DFT results

Formula; Space group; System; Theory; Remark; Result
cubic HfS2; Fd-3m, #227; -; DFT-PBEsol; doubtful: two programs disagree under PBEsol; calculated E_g^dir 0.409 eV
rhombohedral LaPtPdIn; R3m, #160; -; DFT (r2SCAN); -; "density of states within about 0.2 eV of the Fermi energy 0.503 states/eV per atom; average band velocity magnitude at E_F 5.646 10⁵ m/s; polarization-averaged intraband plasma energy 5.133 eV; in-plane Drude plasma frequency 5.754 eV; unscreened plasma frequency along c 3.582 eV; ρ × λ (directional average) 13.02 10⁻¹⁶ Ω m²"
trigonal ordered Cd0.75Hg0.25Se; P3m1, #156; using the Cd3HgS4 cell parameters; DFT (r2SCAN); -; "average distance from each atom to its closest neighbor 2.549 angstrom; average of the 4 shortest interatomic distances from the Se site 2.551 angstrom"
tetragonal ordered Hf0.5Zr0.5Ag; P4mm, #99; -; DFT-PBEsol; -; Debye temperature Θ_D from the average sound velocity 287.4 K
tetragonal Rh2AgGa3; P4/mmm, #123; -; DFT-PBEsol; without LO-TO splitting; ω_max(Γ) 219 cm^-1
rhombohedral ordered Mg0.8Zn0.2Se; R3m, #160; external pressure of 1.5 GPa; r²SCAN+D4; -; "average high-frequency dielectric constant 4.637; static refractive index n(0) averaged over directions 2.153; birefringence (n_e − n_o) -0.031"
cubic Ti6PdCd; Pm-3, #200; -; SCAN+rVV10; -; volume 16 Å³/atom
rhombohedral Lu2AsBi; R-3m, #166; (0001) in-plane biaxial strain of +1.2%; HISS; -; calculated energy gap 0.0 eV